{"formula": "MnFe", "sg": "Cmme", "xc": "DFT-PBEsol", "volume [Å³ per atom]": 10.7}